Simulation summary

rubidium calcium thorium oxide (Rb<sub>2</sub>CaThO<sub>4</sub>) [P2/m] | r2SCAN meta-GGA | frequency of the lowest Γ-point optical mode (negative values denote imaginary frequencies) 54.33 1/cm | average ε<sub>∞</sub> 3.330 | directionally averaged long-wavelength refractive index 1.825
SrAgSb [P-6m2] | SCAN | E<sub>form</sub> -0.81 eV per atom
ordered BeTe<sub>0.5</sub>Se<sub>0.5</sub> [Cmmm] | r2SCAN meta-GGA | average nearest-neighbor distance around Te (CN = 4) 2.441 Å
intermetallic ZrAgPdAl [F-43m] | DFT-LDA | V/N 16.5 Å3/atom
cesium gallium hydride (CsGaH<sub>4</sub>) [F-43m] | GAM (remark: without LO-TO splitting) | highest-frequency Γ mode without LO–TO splitting 1743 1/cm
NaSc₂BiO₆ [R3] | revPBE0+SOC | computed VBM–CBM gap 4.26 eV
MnFe2Si3 [Cmmm], on the lattice of MnFe2Ge3 | HSE03 | N(E) within ~0.2 eV of E<sub>F</sub> 0.352 states/eV per atom | spin polarisation of the electronic states near the Fermi level 1.76 % | maximum site-projected spin moment 3.691 μ_B
rubidium lithium yttrium iodide (Rb<sub>2</sub>LiYI<sub>6</sub>) [Fm-3m], lattice parameters set to Cs<sub>2</sub>LiYI<sub>6</sub> values | WC (remark: without LO-TO splitting) | highest-frequency Γ mode without LO–TO splitting 241 1/cm
ordered K<sub>0.25</sub>Rb<sub>0.75</sub>SrBi [I4mm], (001) in-plane biaxial strain of +1.2% | SevenNet-0+D3(BJ) (machine-learned potential) (remark: doubtful: it relaxed to a cell whose proportions differ from the given one's by over 8%; without LO-TO splitting) | highest-frequency Γ mode without LO–TO splitting 110 1/cm
SrHOI [P63mc], -2% biaxial strain in the (0001) plane | N12-SX | computed VBM–CBM gap 4.61 eV
intermetallic Pd<sub>2</sub>InSn [P4/mmm] | DFT (PBEsol) | K<sub>0</sub> 129 GPa
CaMg2Se3 [Immm] | MACE-MPA-0 (machine-learned potential) (remark: without LO-TO splitting) | highest-frequency Γ mode without LO–TO splitting 224 1/cm
intermetallic MoIr<sub>7</sub> [Fm-3m] | HSEsol | Poisson's ratio (Voigt–Reuss–Hill average) 0.225 | longitudinal sound velocity v<sub>l</sub> (polycrystalline) 6.023 km/s | polycrystalline transverse sound velocity 3.589 km/s | Debye characteristic temperature from elastic data 492.7 K
CdRhNiPb [F-43m] | HISS (remark: without LO-TO splitting) | highest-frequency Γ mode without LO–TO splitting 168 1/cm
ordered Zr<sub>0.75</sub>Ti<sub>0.25</sub>F<sub>2</sub> [R3m] | PET-MAD-S 1.6+D3(BJ) (machine-learned potential) | E<sub>form</sub> -3.06 eV per atom
La2Co3Ge [R-3m] | r2SCAN meta-GGA | E<sub>form</sub> -0.09 eV per atom
Ni3Rh [Pm-3m] | r2SCAN+SOC | N(E) within ~0.2 eV of E<sub>F</sub> 1.240 states/eV per atom | maximum site-projected spin moment 0.886 μ_B | maximum absolute local orbital moment 0.067 μ_B
ScGeNO<sub>2</sub> [Imma] | MACE-MPA-0 (machine-learned potential) | frequency of the lowest Γ-point optical mode (negative values denote imaginary frequencies) -193.1 1/cm
hexagonal La<sub>2</sub>O<sub>3</sub> [P-3m1], under uniaxial strain of +1.5% in the [1-100] direction | DFT-LDA | total energy per atom referenced to zero strain 1.105 meV atom⁻¹ | tension-positive uniaxial stress 1.567 GPa
NiIr7 [Fm-3m] | HSE06 hybrid DFT | net spin moment 0.39 μ_B/atom
magnesium telluride (MgTe) [R-3m], under uniaxial strain of -2% in the [11-20] direction | r2SCAN+D3(BJ) | frequency of the lowest Γ-point optical mode (negative values denote imaginary frequencies) 62.42 1/cm | average κ<sub>L</sub> at 300 K 7.130 W/m-K | κ<sub>lat</sub> ⊥ c at 300 K 9.898 W/m-K | κ<sub>L</sub> along the c axis at 300 K 1.594 W/m-K | κ<sub>l</sub>,avg (300 K, no isotope scattering) 7.339 W/m-K
intermetallic Ti<sub>6</sub>NbV<sub>2</sub>Zn<sub>3</sub> [Cmmm] | r2SCAN meta-GGA | E<sub>form</sub> -0.09 eV per atom
intermetallic Sc<sub>2</sub>NiBi [Amm2] | PET-OMat-S (machine-learned potential) | V/N 21.4 Å3/atom
wurtzite InSb | N12-SX | computed VBM–CBM gap 0.30 eV [measured: InSb (ZnS type, F-43m): band gap 0.17 eV (298 K)]